[r2SCAN] boron nitride (space group No. 216), carbon-vacancy pair (CN–VN), defect charge +1, Cs point symmetry: d_min(C–B) at the defect = 1.491 Å, net spin magnetic moment = 1 Bohr magnetons